At the TM level, Y6Al2N (space group Fm-3m) shows a density of electronic states g(E) within roughly 0.2 eV on either side of the Fermi level of 0.795 states/eV per atom.
At the vdW-DF3-opt2 level, a (10$\bar{1}$0)-oriented surface of Sc$_3$RhAl$_3$Si$_2$ (space group P$\bar{6}$2m) (slab thickness = 17.1 Å) shows a density of electronic states g(E) within roughly 0.2 eV on either side of the Fermi level of 0.388 states/eV per atom.
According to HSE12s, a (110)-oriented surface of Pd$_3$CuZn (space group Cmcm) (slab thickness = 7.9 Å) (remark: doubtful) has a density of electronic states g(E) within roughly 0.2 eV on either side of the Fermi level of 0.175 states/eV per atom.
According to BEEF-vdW, a (110)-oriented surface of Y$_5$Pd$_4$Ga (space group P4/mmm) (slab thickness = 9.8 Å) has a density of electronic states g(E) within roughly 0.2 eV on either side of the Fermi level of 0.661 states/eV per atom.
At the LDA level, a (100)-oriented surface of VCoNi$_2$Si$_5$ (space group Imm2) (slab thickness = 5.7 Å) shows a density of electronic states g(E) within roughly 0.2 eV on either side of the Fermi level of 0.506 states/eV per atom.
According to HISS, a (100)-oriented surface of La$_4$Cu$_2$O (space group I4/mmm) (slab thickness = 12.3 Å) has a density of electronic states g(E) within roughly 0.2 eV on either side of the Fermi level of 0.706 states/eV per atom.
According to LDA, the (101) surface of Ta2Al (space group I4/mcm) (17.8 Å film) has a density of electronic states g(E) within roughly 0.2 eV on either side of the Fermi level of 0.715 states/eV per atom.
At the HSE06 level, a (001)-oriented surface of AgCu (space group P4/nmm) (slab thickness = 14.0 Å) shows a density of electronic states g(E) within roughly 0.2 eV on either side of the Fermi level of 0.232 states/eV per atom.
According to v2-sregTM, a (11$\bar{2}$0)-oriented surface of NbW$_2$AlN$_4$ (space group P3m1) (slab thickness = 7.5 Å) has a density of electronic states g(E) within roughly 0.2 eV on either side of the Fermi level of 0.216 states/eV per atom.
At the HSE03 level, Co$_2$PtTe$_6$ (space group P$\bar{3}$1m) shows a density of electronic states g(E) within roughly 0.2 eV on either side of the Fermi level of 0.344 states/eV per atom.
At the r²SCAN level, ZrNbNiP (space group P2$_1$/m) shows a density of electronic states g(E) within roughly 0.2 eV on either side of the Fermi level of 0.740 states/eV per atom.
At the PBEsol level, a (001)-oriented surface of Ti$_2$NbPt$_3$ (space group Imma) (slab thickness = 5.9 Å) shows a density of electronic states g(E) within roughly 0.2 eV on either side of the Fermi level of 1.055 states/eV per atom and a highest spin moment of any atom of 0.000 μB.